Calculated properties

compound & space group & method & result \\
\hline
Li2Cs2SiSe4 & P-1 & r²SCAN+rVV10 & number of electrons in occupied 5p states per Cs atom 6.0; band center ε_5p − E_VBM of occupied Cs states -7.93 eV; number of electrons in occupied 3p states per Si atom 2.3; number of electrons in occupied 4p states per Se atom 5.0; band center ε_4p − E_VBM of occupied Se states -1.52 eV \\
BaNi2P2O8 & R-3 & r²SCAN+U & number of electrons in occupied 5p states per Ba atom 6.0; band center ε_5p − E_VBM of occupied Ba states -10.31 eV; number of electrons in occupied 3d states per Ni atom 8.2; band center ε_3d − E_VBM of occupied Ni states -2.42 eV; number of electrons in occupied 3p states per P atom 1.1; band center ε_3p − E_VBM of occupied P states -5.17 eV \\
BiLiF6 & R-3 & DFT (r2SCAN) & number of electrons in occupied 6s states per Bi atom 0.9; band center ε_6s − E_VBM of occupied Bi states -7.40 eV; number of electrons in occupied 6p states per Bi atom 0.8; band center ε_6p − E_VBM of occupied Bi states -2.95 eV; number of electrons in occupied 2p states per F atom 5.6; band center ε_2p − E_VBM of occupied F states -1.00 eV \\
RhCrAs2 & Pmc21 & DFT (r2SCAN) & number of electrons in occupied 4p states per As atom 3.5; occupied As 4p band center relative to the Fermi level -4.26 eV \\
NpIn2TlI6 & R3 & r²SCAN+U & number of electrons in occupied 6d states per Np atom 1.8; number of electrons in occupied 5f states per Np atom 4.2; band center ε_5f − E_VBM of occupied Np states -0.91 eV; number of electrons in occupied 5p states per I atom 5.3; band center ε_5p − E_VBM of occupied I states -2.05 eV \\
full-Heusler PbMnRh2 & - & DFT (r2SCAN) & number of electrons in occupied 6p states per Pb atom 2.8; occupied Pb 6p band center relative to the Fermi level -4.26 eV \\
OsCoKP2 & I-4m2 & DFT (r2SCAN) & number of electrons in occupied 3p states per P atom 3.7; occupied P 3p band center relative to the Fermi level -4.17 eV \\
GaIrCl6 & C2 & r²SCAN+rVV10 & number of electrons in occupied 4s states per Ga atom 0.9; band center ε_4s − E_VBM of occupied Ga states -8.19 eV; number of electrons in occupied 4p states per Ga atom 1.5; number of electrons in occupied 5d states per Ir atom 7.4; band center ε_5d − E_VBM of occupied Ir states -2.33 eV; number of electrons in occupied 3p states per Cl atom 5.3 \\